DFT results

Formula	Symmetry	Case	Method	Result
Na2LiInBr2Cl4	P1	+0.8% uniaxial strain along [100]	r²SCAN+D3(BJ)-ATM	mean electronic relative permittivity 2.724; long-wavelength refractive index (mean over directions) 1.650
Mg2HgZnS4	I-42m	-	r2SCAN	mean electronic relative permittivity 5.085; long-wavelength refractive index (mean over directions) 2.255; birefringence (extraordinary less ordinary index) -0.079
trigonal Al6C6CaMg2	#162	-	PBEsol	mean electronic relative permittivity 8.496; mean lattice thermal conductivity at 300 K 13.04 W/(m K); lattice thermal conductivity across the c axis at 300 K 14.87 W/(m K); lattice thermal conductivity along the c axis at 300 K 9.366 W/(m K); mean lattice thermal conductivity at 300 K with a single isotope of each element 13.23 W/(m K); long-wavelength refractive index (mean over directions) 2.915
monoclinic AuBaO2	#12	-	PBEsol	mean electronic relative permittivity 6.026; long-wavelength refractive index (mean over directions) 2.455